{"formula": "monoclinic HfO2", "sg": "P21/c", "case": "C on O's site next to Ta on Hf's site, charge +3, on the O site with 3 Hf at 2.04 to 2.14 Å, atom: Ta with 6 O at 1.96 to 2.29 Å and 1 C at 2.03 Å, part of the defect", "xc": "PBEsol ΔSCF on r²SCAN geometries", "remark": "such values missed their lab check, which had only other elements; the frozen core may make Ta's shifts 10 to 20% too large", "Ta 4f XPS chemical shift vs. Ta on the Hf site (q = +1) [eV]": -0.30}
{"formula": "amorphous SiO2 between TaN(001) electrodes with 4.0 more O per nm²", "case": "Ta atom (bonded to 5 N at 2.18 to 2.34 Å; 1.9 Å from the defect's centre; 4.4 Å into the electrode from the electrode's other outer plane) at an N vacancy (4.4 Å into the electrode from the electrode's outer plane) in a stack", "xc": "LAK ΔSCF on r²SCAN geometries", "remark": "atoms' shifts narrowly missed their lab check; one small model of the interface", "Ta 4f binding energy shift with respect to the same atom without the defect [eV]": -0.71}
{"formula": "TaN(001)/amorphous HfO₂/TaN(001) with an excess of 4.8 O atoms nm⁻²", "case": "Ta atom (bonded to 1 H at 1.78 Å, 2 O at 2.03 to 2.10 Å and 5 N at 2.25 to 2.44 Å; bonded to the added H; 0.5 Å outside the electrode's outer plane) at interstitial H (1.8 Å into the amorphous HfO2 from the electrode's outer plane) in a stack", "xc": "r²SCAN ΔSCF", "remark": "atoms' shifts narrowly missed their lab check; one small model of the interface; the stack has a lower, rebuilt form", "Ta 4f binding energy shift with respect to the same atom without the defect [eV]": -0.11}
{"formula": "TaN(001)/amorphous Al₂O₃/TaN(001) with an excess of 4.8 O atoms nm⁻²", "case": "Ta atom (bonded to 5 N at 2.06 to 2.32 Å and 1 F at 2.21 Å; bonded to the added F; in the electrode's outer plane) at F on O's site (2.1 Å into the amorphous Al2O3 from the electrode's outer plane) in a stack", "xc": "r²SCAN ΔSCF", "remark": "atoms' shifts narrowly missed their lab check; one small model of the interface; the stack has a lower, rebuilt form", "Ta 4f binding energy shift with respect to the same atom without the defect [eV]": -0.22}